DFT results

With r2SCAN, we obtain for EuH2B2O3 (space group P31m) a calculated energy gap of 1.58 eV.
Calculations on MnNi<sub>3</sub>P<sub>2</sub> (space group Pn-3m) with r2SCAN yield a volumetric mass density of 6.65 g cm⁻³, an energy relative to the most stable decomposition products of 64 meV atom⁻¹, a cohesion energy of 4.51 eV/atom and a DOS(E<sub>F</sub>) of 0.20 per eV per atom.
With r2SCAN+U, we obtain for Ba6Mn2PdTe3O18 (space group P-3m1) a volume of 14.5 Å³ per atom.
With r2SCAN, we obtain for Co2F7 (space group P-1) a volume of 11.6 Å³ per atom.
Calculations on PbLa<sub>2</sub>ReO<sub>6</sub> (space group C2) (spin-paired calculation) with r2SCAN yield a formation enthalpy of -2.58 eV/atom.
With HSE06, we obtain for NaBiSI2 (space group Cmcm) a calculated energy gap of 1.63 eV.
With LDA against the same mixture, we obtain for ordered Sc<sub>0.5</sub>Al<sub>0.5</sub>N (space group R-3m) (compare: mixture) a formation energy with respect to competing phases (LDA) of 136 meV atom⁻¹.
Calculations on CoPO3F (space group P63mc) with r2SCAN+U+rVV10 yield a formation enthalpy of -2.22 eV/atom.
With r2SCAN, we obtain for KBe2H5 (space group C2) a volumetric mass density of 1.18 g cm⁻³, an energy relative to the most stable decomposition products of -7 meV atom⁻¹ and a cohesion energy of 2.76 eV/atom.
Calculations on BaPdZrSe3 (space group Cmcm) with optB86b-vdW yield a volume of 23.8 Å³ per atom.
As measured, LaB3O6 (monoclinic, C2/c) has a density of 4.18 g/cm³ (single crystal). With PBE, we obtain for LaB<sub>3</sub>O<sub>6</sub> (space group P2<sub>1</sub>) a volumetric mass density of 4.88 g cm⁻³ and a cohesion energy of 6.91 eV/atom.
With r2SCAN+rVV10, we obtain for TlGdAgTe4 (space group P4/nmm) a maximum atomic magnetic moment μ<sub>max</sub> of 7.06 μ_B, a magnetization of 0.00 T, a magnitude of the spin polarization at the Fermi level of 0.0 % and a lowest energy among non-FM spin configurations, referenced to FM of -4 meV per magnetic atom.
Calculations on CeNiAl (space group P-62m) (compare: mixture) with RPBE against the same mixture yield a RPBE reaction energy for formation from the competing phases of -88 meV atom⁻¹.
Calculations on Re<sub>3</sub>IrN (space group P6<sub>3</sub>mc) with r2SCAN yield a net spin moment of 0.00 μB per atom.
Calculations on ZrAuGa (space group F-43m) with HSE06 yield a calculated E<sub>g</sub> (direct) of 1.01 eV and a volumetric mass density of 9.70 g cm⁻³.
With r2SCAN, we obtain for elpasolite Cs<sub>2</sub>NaLuF<sub>6</sub> a volumetric mass density of 5.31 g cm⁻³, an energy relative to the most stable decomposition products of -29 meV atom⁻¹ and a cohesion energy of 4.77 eV/atom.
Calculations on FePdPt (space group Imm2) with r2SCAN yield a formation enthalpy of -0.24 eV/atom.
With r2SCAN+U, we obtain for CrTi<sub>2</sub>O<sub>5</sub> (space group Pmma) a volumetric mass density of 4.35 g cm⁻³ and an energy relative to the most stable decomposition products of 86 meV atom⁻¹.
Calculations on KWF<sub>6</sub> (space group Immm) with r2SCAN+U (remark: the magnetic order is undecided) yield a net spin moment of 0.12 μB per atom.
With r2SCAN, we obtain for Ti<sub>2</sub>Ga (space group P6<sub>3</sub>/mmc) a maximum atomic magnetic moment μ<sub>max</sub> of 1.05 μ_B, a magnetization of 0.18 T, a magnitude of the spin polarization at the Fermi level of 24 % and a lowest energy among non-FM spin configurations, referenced to FM of 36 meV per magnetic atom.
Calculations on ScNi<sub>2</sub>Ge (space group P6<sub>3</sub>/mmc) with r2SCAN yield a volume of 14.1 Å³ per atom.
Calculations on Na<sub>4</sub>Ag<sub>3</sub>Cl<sub>7</sub> (space group R-3m) with r2SCAN+rVV10 yield a volume of 21.2 Å³ per atom.
Calculations on GdRh<sub>5</sub>Cd<sub>3</sub>B (space group P2/m) with r2SCAN yield a volumetric mass density of 10.71 g cm⁻³, an energy relative to the most stable decomposition products of 116 meV atom⁻¹, a cohesion energy of 4.43 eV/atom and a DOS(E<sub>F</sub>) of 0.46 per eV per atom.
Calculations on NaMn<sub>3</sub>Te<sub>4</sub> (space group P6<sub>3</sub>/mmc) with r2SCAN yield a volume of 26.1 Å³ per atom.
With PBE, we obtain for Sc<sub>2</sub>NiSi<sub>2</sub> (space group C2/m) a volume of 16.3 Å³ per atom.
In the lab, Pd4Se (P-421c) shows a density of 10.74 g/cm³ (pycnometry). Calculations on Pd4Se (space group P-421c) with r2SCAN yield a volumetric mass density of 10.60 g cm⁻³, an energy relative to the most stable decomposition products of -8 meV atom⁻¹, a cohesion energy of 3.96 eV/atom and a DOS(E<sub>F</sub>) of 0.45 per eV per atom.
Calculations on Ba2GaSn3H (space group P3m1) with r2SCAN yield a formation enthalpy of -0.65 eV/atom.
Calculations on BaNiO2 (space group R-3m, #166) with r2SCAN+U yield a net spin moment of 0.00 μB per atom.
Calculations on SiTeS (space group I2<sub>1</sub>2<sub>1</sub>2<sub>1</sub>) with B3LYP yield a volume of 30.9 Å³ per atom.
Calculations on NiMo<sub>2</sub>O<sub>7</sub> (space group R-3) with r2SCAN+U yield a volumetric mass density of 3.35 g cm⁻³ and an energy relative to the most stable decomposition products of 23 meV atom⁻¹.
With a test of r2SCAN's magnetic order (no splitting calculated), we obtain for Cu<sub>2</sub>FeGeSe<sub>4</sub> (space group I-42m) a HSE06 mean altermagnetic band splitting of 0.000 eV.
In the lab, MnO (fcc, Fm-3m) shows a Curie-Weiss temperature of -610 K. With r2SCAN+U fit to orders, we obtain for MnO (space group Pmmn) (transition: Néel) a θ<sub>CW</sub> (fit to energies of magnetic configurations) of -944 K, a magnon bandwidth W from a fit to the energies of magnetic configurations of 72 meV and a magnon speed from a fit to the energies of magnetic configurations of 14.9 km s⁻¹.